[r2SCAN+rVV10] ZrSnPtS4Se2 (Cm) (remark: doubtful): hole mass (harmonic mean over directions) = 0.468 m_e
[HSE06] MgY2Cu (P4/mmm): bulk modulus = 51 GPa
[WC] RbLi2As (R3m): volume = 27 Å³ per atom
[r2SCAN] full-Heusler Co2MnGa, +0.8% [110] uniaxial strain: density of states within about 0.2 eV of the Fermi level = 0.683 states/eV per atom, mean Fermi velocity = 2.277 10⁵ m/s, spin polarisation near the Fermi level = 13.86 %, largest spin moment on one atom = 3.014 μB, energy relative to the unstrained cell = 0.677 meV/atom, uniaxial stress, positive in tension = 2.128 GPa [experiment: unstrained Co2MnGa (L21, Fm-3m): ordered moment = 3 μB (for Mn)]
[PBEsol] IrCuGa4 (I422): energy of formation = -0.2 eV per atom
[PBEsol] CaYAsS (R3m): lowest optical phonon at the zone centre (negative if imaginary) = 141.0 cm⁻¹
[GLLB-SC] CaMg2Sb2 (P-3m1): calculated smallest direct gap = 2.591 eV
[r2SCAN+D3(BJ)-ATM] Sr2BiTaO6 (R-3) (remark: doubtful): mean electron mass = 0.84 electron masses